We ran r2SCAN+D3(BJ) on F2 H4 N2 Sn1 (space group C2/m) and found that its formation energy is -1.10 eV/atom. We ran PBEsol on Ba1 O3 Sc1 (space group Pm-3m) and found that its density of states within about 0.2 eV of the Fermi level is 1.077 states/eV per atom, its Drude plasma energy (mean over directions) is 2.874 eV and its resistivity times mean free path, ρλ (mean over directions) is 12.68 10⁻¹⁶ Ω m². When Cd4 Se5 Sn1 (space group I4/mmm) is calculated with PET-OMat-S (machine-learned potential), the formation energy is -0.47 eV/atom. When Ir1 Rh1 W2 (space group P4/mmm) is calculated with PBEsol+DMFT, the largest lasting moment of a d shell in the paramagnet is 0.041 μB, the largest instantaneous moment of a d shell is 1.264 μB and the mass enhancement of the quasiparticles is 1.020.